formula & case & theory & remark & reverse barrier (from the adsorbed products) [eV] \\
\hline
Cl-covered Si(001)-2×1 with rebonded SB steps & reaction Si2H6(g) + Cl* → SiH3* + SiH3Cl(g) (exchange with a surface group; the two bonds swap partners) at a surface Si atom that is rebonded to a step, 4.73 nm² cell & RPBE//r2SCAN+rVV10 & not checked against measurements; other bonds change too; the product isn't quite the equation's & 0.51 \\